Simulation summary

When C20H36Sn2 (space group P-1) is calculated with r2SCAN+rVV10, the electron mass (at 9° from [1−11]) is 0.56 m_e, the electron mass (at 26° from [1−1−1]) is 0.96 m_e and the electron mass (at 6° from [110]) is 1.2 m_e. When Hg4As2O7 (space group Pnma) is calculated with r²SCAN, the electron mass (along b) is 0.20 m_e, the electron mass (along a) is 0.41 m_e and the electron mass (along c) is 0.42 m_e. When Rb2CaPbCl6 (space group P2_1/c) is calculated with r2SCAN+rVV10, the electron mass (along b) is 0.72 m_e, the electron mass (at 9° from a) is 1.4 m_e and the electron mass (at 9° from the normal to the ab plane) is 2.7 m_e. We ran r2SCAN+U on ZnV2O4 (space group I4_1/a) and found that its electron mass (in the ab plane) is 13 m_e and its electron mass (along c) is 12 m_e. We ran r²SCAN on Sm4Ge3S12 (space group R3c) and found that its electron mass (in the ab plane) is 4.4 m_e and its electron mass (along c) is 2.2 m_e. We ran r2SCAN+rVV10 on C16H9NO2S (space group P-1) and found that its electron mass (at 22° from [01−1]) is 1.6 m_e, its electron mass (at 21° from [1−10]) is 2.1 m_e and its electron mass (at 18° from [111]) is 6.0 m_e. When K2Pt(NO2)3Cl3 (space group P2_1/m) is calculated with r²SCAN, the electron mass (along b) is 2.0 m_e, the electron mass (at 21° from a) is 3.4 m_e and the electron mass (at 2° from [101]) is 3.9 m_e. We ran r²SCAN on Li2Ca2IrO6 (space group C2/m) and found that its electron mass (along a) is 3.4 m_e. We ran r²SCAN on Pb2PtO6 (space group Pnnm) and found that its electron mass (along a) is 0.41 m_e, its electron mass (along c) is 0.69 m_e and its electron mass (along b) is 0.85 m_e. We ran r²SCAN on Rb2ThF6 (space group P-62m) and found that its electron mass (in the ab plane) is 3.7 m_e and its electron mass (along c) is 1.6 m_e. We ran r2SCAN+U+rVV10 on Fr3MnCl5 (space group I4/mcm) and found that its electron mass (in the ab plane) is 0.38 m_e and its electron mass (along c) is 0.35 m_e. When Li3PmSc2S6 (space group C2/m) is calculated with r²SCAN, the electron mass (along b) is 0.53 m_e, the electron mass (at 2° from the normal to the bc plane) is 0.58 m_e and the electron mass (at 2° from c) is 0.76 m_e. We ran r²SCAN on In3O2F5 (space group Pnma) and found that its electron mass (along a) is 0.29 m_e, its electron mass (along b) is 0.29 m_e and its electron mass (along c) is 0.32 m_e. When CoSc7Cl12 (space group R-3) is calculated with r²SCAN, the electron mass (in the ab plane) is 35 m_e and the electron mass (along c) is 12 m_e. We ran r²SCAN on Pr2GaSbO7 (space group Imma) and found that its electron mass (along a) is 0.34 m_e, its electron mass (along c) is 0.37 m_e and its electron mass (along b) is 0.38 m_e. When Eu2GeS4 (space group P2_1/m) is calculated with r²SCAN, the electron mass (along b) is 0.50 m_e, the electron mass (at 9° from [10−1]) is 0.56 m_e and the electron mass (at 2° from [101]) is 0.97 m_e.